DFT results

r²SCAN predicts that orthorhombic BaSrAgAu (Amm2) has a magnitude of CQ(Sr) of 19.6 MHz, a frequency of the uppermost Sr NQR line of 3.26 MHz, a Vzz at the Ag nucleus of 7.45 ×10²¹ V/m² and a (Vxx − Vyy)/Vzz at the Ag site of 0.10.